Simulation summary

We ran r2SCAN on cubic cadmium(II) selenide (CdSe) (F-43m, cubic) (fully relaxed (111)[11-2] shear deformation) and found that its true shear stress (at 1.4% shear strain) is 0.15 GPa, its true shear stress (at 3.5% shear strain) is 0.35 GPa, its true shear stress (at 7% shear strain) is 0.65 GPa, its true shear stress (at 10.5% shear strain) is 0.90 GPa, its true shear stress (at 14% shear strain) is 1.11 GPa and its true shear stress (at 17.5% shear strain) is 1.27 GPa.
We ran PBEsol on hexagonal carborundum (SiC) (P6₃mc, hexagonal) (B4 structure, fully relaxed (pure) shear in the (0001)[1-100] system) and found that its true shear stress (at 21% shear strain) is 26.4 GPa, its true shear stress (at 24.5% shear strain) is 29.0 GPa, its true shear stress (at 28% shear strain) is 30.9 GPa, its true shear stress (at 31.5% shear strain) is 31.8 GPa, its true shear stress (at 33.2% shear strain) is 31.6 GPa and its true shear stress (at 35% shear strain) is 29.2 GPa.
When monoclinic zirconium(IV) oxide (ZrO₂) (P2₁/c, monoclinic) (monoclinic baddeleyite phase, a < b < c, β = 99°, sheared on the (110) plane in the [001] direction, other stresses relaxed to zero) is calculated with RPBE, the true shear stress (at 12.2% shear strain) is 5.05 GPa and the true shear stress (at 14% shear strain) is 4.20 GPa.
We ran RPBE on NbP (I41md) (NbAs-type structure, in shear on (001) along [110], other stresses relaxed) and found that its true shear stress (at 1.4% shear strain) is 1.46 GPa, its true shear stress (at 3.5% shear strain) is 3.65 GPa, its true shear stress (at 7% shear strain) is 7.24 GPa, its true shear stress (at 10.5% shear strain) is 10.5 GPa, its true shear stress (at 14% shear strain) is 13.1 GPa and its true shear stress (at 17.5% shear strain) is 14.9 GPa.
When cubic cadmium(II) telluride (CdTe) (F-43m, cubic) (fully relaxed (001)[100] shear deformation) is calculated with r2SCAN, the true shear stress (at 21% shear strain) is 4.14 GPa, the true shear stress (at 24.5% shear strain) is 4.80 GPa, the true shear stress (at 25.8% shear strain) is 5.00 GPa, the true shear stress (at 26.5% shear strain) is 5.06 GPa, the true shear stress (at 26.9% shear strain) is 5.06 GPa and the true shear stress (at 27.4% shear strain) is 4.93 GPa.
When tetragonal silicon(IV) oxide (SiO₂) (P4₁2₁2, tetragonal) (low cristobalite, (010)[100] shear, all other stress components relaxed) is calculated with r2SCAN, the true shear stress (at 21% shear strain) is 5.54 GPa, the true shear stress (at 24.5% shear strain) is 6.42 GPa, the true shear stress (at 28% shear strain) is 7.30 GPa, the true shear stress (at 31.5% shear strain) is 8.24 GPa, the true shear stress (at 35% shear strain) is 9.26 GPa and the true shear stress (at 38.5% shear strain) is 10.4 GPa.
We ran rev-vdW-DF2 on hexagonal tungsten(IV) sulfide (WS₂) (P6₃/mmc, hexagonal) (2H phase, sheared along [1-100] on (0001), remaining stresses zero) and found that its true shear stress (at 5.7% shear strain) is 0.58 GPa, its true shear stress (at 6.1% shear strain) is 0.56 GPa, its true shear stress (at 6.6% shear strain) is 0.53 GPa and its true shear stress (at 7% shear strain) is 0.45 GPa.
When an ordered substitutional alloy with Si occupying 1/8 of the As sites in gallium monoarsenide (GaAs) (F-43m, cubic) (F-43m Ga₈As₇Si cell, zero net charge, (111)[11-2] shear deformation with all other strains free to relax) is calculated with PBEsol, the true shear stress (at 1.4% shear strain) is 0.36 GPa, the true shear stress (at 3.5% shear strain) is 0.90 GPa, the true shear stress (at 7% shear strain) is 1.75 GPa, the true shear stress (at 10.5% shear strain) is 2.58 GPa, the true shear stress (at 14% shear strain) is 3.29 GPa and the true shear stress (at 17.5% shear strain) is 3.89 GPa.
When cubic common salt (NaCl) (Fm-3m, cubic) (fully relaxed (001)[110] shear deformation) is calculated with RPBE, the true shear stress (at 21% shear strain) is 2.04 GPa, the true shear stress (at 24.5% shear strain) is 2.17 GPa, the true shear stress (at 28% shear strain) is 2.18 GPa, the true shear stress (at 29.8% shear strain) is 2.15 GPa and the true shear stress (at 31.5% shear strain) is 2.08 GPa.
When an ordered alloy with B on 1 of 2 Al sites in AlN (P63mc) (wurtzite structure, neutral AlBN2 cell of symmetry Cm, B fills whole (0001) planes, in shear on (10-10) along [-12-10], other stresses relaxed) is calculated with PBEsol (remark: the cell distorts with no load, and only one orientation of that was followed; B has broken a bond, so the cell is no longer wurtzite), the true shear stress (at 1.4% shear strain) is 1.23 GPa, the true shear stress (at 3.5% shear strain) is 2.83 GPa, the true shear stress (at 7% shear strain) is 4.79 GPa, the true shear stress (at 10.5% shear strain) is 5.91 GPa, the true shear stress (at 12.2% shear strain) is 6.15 GPa and the true shear stress (at 14% shear strain) is 6.19 GPa.
When hexagonal moly disulfide (MoS₂) (P6₃/mmc, hexagonal) (2H phase, sheared along [2-1-10] on (0001), remaining stresses zero) is calculated with optB88-vdW, the true shear stress (at 1.4% shear strain) is 0.18 GPa, the true shear stress (at 3.5% shear strain) is 0.42 GPa, the true shear stress (at 5.2% shear strain) is 0.52 GPa, the true shear stress (at 6.1% shear strain) is 0.54 GPa, the true shear stress (at 7% shear strain) is 0.55 GPa and the true shear stress (at 7.9% shear strain) is 0.54 GPa.
We ran r²SCAN+rVV10 on trigonal zirconium disulphide (ZrS₂) (P-3m1, trigonal) (1T, shear along [2-1-10] on (0001), with the other stress components fully relaxed) (remark: the indices depend on the axes' setting, which may be turned 180° about c from the usual one) and found that its true shear stress (at 1.4% shear strain) is 0.14 GPa, its true shear stress (at 3.5% shear strain) is 0.31 GPa, its true shear stress (at 5.2% shear strain) is 0.43 GPa, its true shear stress (at 6.1% shear strain) is 0.46 GPa, its true shear stress (at 7% shear strain) is 0.49 GPa and its true shear stress (at 8.7% shear strain) is 0.51 GPa.
When orthorhombic zirconium disilicide (ZrSi₂) (Cmcm, orthorhombic) (C49 structure with c < a < b, shearing of (010) planes toward [001], other stresses fully relaxed) is calculated with PBEsol, the true shear stress (at 1.4% shear strain) is 1.62 GPa, the true shear stress (at 3.5% shear strain) is 4.02 GPa, the true shear stress (at 7% shear strain) is 7.91 GPa, the true shear stress (at 10.5% shear strain) is 11.5 GPa, the true shear stress (at 14% shear strain) is 14.2 GPa and the true shear stress (at 17.5% shear strain) is 15.4 GPa.
We ran PBEsol on Be (P63/mmc) (in shear on (10-10) along [-12-10], other stresses relaxed) and found that its true shear stress (at 1.4% shear strain) is 1.98 GPa, its true shear stress (at 3.5% shear strain) is 4.86 GPa, its true shear stress (at 7% shear strain) is 9.12 GPa, its true shear stress (at 10.5% shear strain) is 12.3 GPa, its true shear stress (at 12.2% shear strain) is 13.4 GPa and its true shear stress (at 14% shear strain) is 14.0 GPa.
We ran RPBE on cubic copper (Cu) (Fm-3m, cubic) (fully relaxed (110)[001] shear deformation) (remark: past the first instability in r2SCAN) and found that its true shear stress (at 17.5% shear strain) is 10.7 GPa.
When rhombohedral gallium sesquioxide (Ga₂O₃) (R-3c, rhombohedral) (corundum phase, relaxed shear deformation on the (0001) plane in the [1-100] direction) is calculated with r2SCAN, the true shear stress (at 1.4% shear strain) is 1.20 GPa, the true shear stress (at 3.5% shear strain) is 2.89 GPa, the true shear stress (at 7% shear strain) is 5.47 GPa, the true shear stress (at 10.5% shear strain) is 7.62 GPa, the true shear stress (at 14% shear strain) is 9.04 GPa and the true shear stress (at 14.9% shear strain) is 9.21 GPa.